Computed values

When the gas-phase dissociative ionization e⁻ + InMe → In + CH3⁺ + 2 e⁻ is calculated with PBE0-D3(BJ)//ωB97X-D3(BJ) (remark: not checked against measurements), the thermochemical threshold E_th(0 K) is 12.13 eV. We ran ωB97M-V//r²SCAN+rVV10 on the reaction O-H* + ZrCp(NMe2)3 → O-Zr(NMe2)3* + CpH (first ligand exchange) on hydroxylated ZrO2 (monoclinic) (-111), 4.5 bridging OH/nm^2 (lateral cell area of 1.33 nm²) (remark: not checked against measurements; a more strongly bound state lies off this path) and found that its adsorption energy of the reactant before it reacts (negative values mean binding) is -1.57 eV. We ran r²SCAN+rVV10 on rhodium cluster containing 5 atoms, supported on molybdenum(110) (most stable flat-lying geometry) and found that its shortest Rh-Rh bond length in the cluster is 2.77 Å, its shortest distance to a surface Mo atom is 2.42 Å, its Bader net charge on the supported cluster (positive = electron-deficient) is -3.01 e, its cluster-projected net spin moment, Hirshfeld scheme is 0.0 μB and its adhesion energy relative to the free cluster frozen in its supported geometry (positive = bound) is 24.85 eV. When a 4-layer WSe2 slab with the stacking sequence AbA/BaB/AcA/CaC (site order: bottom to top, uppercase = anion) is calculated with r²SCAN+rVV10, the a (fixed at the monolayer value) is 3.303 Å.